DFT results

DFT (r2SCAN) gives monoclinic sodium indium tungstate (P2/c) (P2/c atomic arrangement with 0% mixed pairs) a calculated electronic band gap of 3.7 eV. DFT (r2SCAN) gives rhombohedral Al-Cu compound AlCu (R-3m) a mean density of states in a window of roughly ±0.2 eV centred on E_F of 0.293 states/eV per atom and a mean carrier speed at the Fermi energy of 9.754 10⁵ m/s. mBJ predicts that monoclinic ordered In0.75Al0.25N (Pm) has a m_e* of 0.17 m_0. hybrid DFT (HSE06) predicts that CdGa2SnO6 (P-3m1) (on the lattice of CdAl2SnO6) has a calculated smallest direct gap of 0.984 eV. DFT (PBE) predicts that monoclinic yttrium aluminum nitride (YAlN2) (C2/m) has a calculated electronic band gap of 2.0 eV. SevenNet-0 (machine-learned potential) predicts that rhombohedral Tl3SbS3 (R3m) (+0.75% axial strain in the [11-20] direction) has a mean atomic volume of 30 A^3/atom. PBEsol+SOC gives cubic cadmium oxide (Fm-3m) (remark: doubtful) a mean density of states in a window of roughly ±0.2 eV centred on E_F of 0.051 states/eV per atom. MACE-MPA-0 (machine-learned potential) gives monoclinic Ga5AlN2P4 (Cm) a bulk modulus of 77 GPa. DFT (PBE) gives monoclinic magnesium zinc tungsten oxide (MgZnW2O8) (P2) (ε_biax = +2% in the (001) plane) a largest W–ligand distance in the first coordination shell of 2.178 Å and a relative change in the (001) interplanar spacing of -1.387 %. DFT (PBEsol) predicts that Mn3GaP (Pm-3m) (remark: not the ground state) has a magnetic moment of 1.9 μB/atom. DFT (PBEsol) gives rhombohedral GaAl4P2Sb3 (R3m) (-2.25% equibiaxial strain in (10-10), other strain components zero) an E(ε) − E(0) of 13.11 meV/atom and a mean in-plane normal stress in the tension-positive convention of -3.748 GPa. rev-vdW-DF2 predicts that Zr2SSeTe2 (P3m1) has a mean atomic volume of 27 A^3/atom. hybrid DFT (HSE06) predicts that MgCdSSe (Pmm2) (-1% biaxial strain in the (001) plane) has a calculated smallest direct gap of 2.696 eV. DFT (PBEsol) predicts that tetragonal tin bismuth telluride (SnBi2Te4) (I-4m2) has a mean atomic volume of 34 A^3/atom. PW91 gives Ge3Zr2HfO9 (P-3m1) a m_e* of 0.57 m_0. SevenNet-0 (machine-learned potential) predicts that monoclinic yttrium niobate (P2/c) (relaxed from the Pc structure) has an enthalpy of formation of -3.1 eV atom⁻¹.